DFT results

r²SCAN run on Au6Al2Ge (C2/m) finished: Im ε_inter at ħω = 0.5 eV = 85, Im ε_inter at ħω = 0.75 eV = 79, Im ε_inter at ħω = 1 eV = 50, Im ε_inter at ħω = 1.25 eV = 39, Im ε_inter at ħω = 1.5 eV = 32, Im ε_inter at ħω = 2 eV = 19
r²SCAN run on KCd4P3 (R-3m) finished: K/μ = 1.75, longitudinal sound velocity = 3.98 km/s, shear sound velocity = 2.27 km/s, Debye velocity = 2.52 km/s, Debye characteristic temperature = 258 K, minimal lattice thermal conductivity (k_min) = 0.56 W/(m·K)
r2SCAN shifted to the HSE06 gap run on NaLi3Ti2O6 (C2/m, no. 12) finished: refractive index at 589 nm nearly normal to the ab plane = 1.98, refractive index along the b axis at 589 nm = 2.11, n(589 nm) at 6° from the a axis = 2.13
r²SCAN run on Ca2NiCuAs2 (P-6m2, no. 187) finished: wavelength at the reflectance minimum = 570 nm, R at the reflectance dip = 31 %
HSE06 run on NaSH·H2O (C2/m, no. 12) finished: theoretical bandgap = 4.78 eV
r2SCAN+rVV10 run on SrCa5Sb4 (C2/m) finished: elastic constant C46 = -2.4 GPa
r²SCAN run on TlCu2MnS4 (I-42m) finished: mean Bader effective charge QB of Tl = 0.90 e, mean Bader effective charge QB of Cu = 0.60 e, mean Bader effective charge QB of Mn = 1.22 e, mean Bader effective charge QB of S = -0.83 e
r²SCAN run on RuZnSn (I4/mmm, no. 139) finished: resistivity × MFP, worst axis = 43.2 ×10⁻¹⁶ Ω m²
r²SCAN run on FeRu3Ga2 (P4/mmm, no. 123) finished: G-modulus = 110 GPa, E = 285 GPa, Poisson's ratio ν = 0.29, theoretical density = 10.4 g/cm3, hydrostatic bulk modulus = 230 GPa, elastic anisotropy (universal index) = 0.40
r²SCAN run on Ni3CrSe4 (P-43m, no. 215) finished: E_form = -0.39 eV/atom
r²SCAN run on La3Au4Ge4 (C2/m, no. 12) finished: atomic volume = 22.7 Å³/atom
r2SCAN+rVV10 run on C6H8N10S2Zn (P-1, no. 2) finished: E_form = 0.05 eV/atom
r²SCAN run on Ag4Zn15Al (P4/mmm, no. 123) finished: density of states at the Fermi energy = 0.29 per eV per atom
r2SCAN+rVV10 run on La6AsTe3S2 (C2/m, no. 12) finished: EFG Vzz (As) = 0.57 ×10²¹ V/m², η of the EFG at As = 0.05, magnitude of CQ(As) = 4.32 MHz, maximum arsenic nuclear quadrupole resonance (NQR) frequency = 2.16 MHz, EFG Vzz (S) = 0.12 ×10²¹ V/m², η of the EFG at S = 0.36
r²SCAN run on Ca6MgNi2 (Immm, no. 71) finished: average volume of calcium atoms by Bader partitioning = 19.6 Å3, average volume of magnesium atoms by Bader partitioning = 60.3 Å3, average volume of nickel atoms by Bader partitioning = 38.1 Å3
r2SCAN shifted to the HSE06 gap run on perovskite CaPbO3 finished: refractive index for 589 nm light polarised parallel to the a-axis = 2.56, refractive index along the b axis at 589 nm = 2.76, RI at 589 nm (along c) = 2.52